Task: estimate the LAK + Landauer transport result for the Σ57 (871)[-111] symmetric tilt grain boundary in fcc Rh (remark: the same calculation in r2SCAN missed its lab check; a lower structure may exist).
Answer: specific resistance 0.239 fΩ m², mean electron reflection probability 35.9 % and Landauer conductance per area 1.501 ×10¹⁵ S/m²

Task: estimate the r2SCAN on r2SCAN+rVV10 geometries result for intact adsorbed HCOOH on bare Ge(100), with buckled dimers (p(2×2)) (coverage 0.78 per nm²).
Answer: shift of the vacuum level by the adsorbate (relative to the adsorbate-free surface) -0.04 eV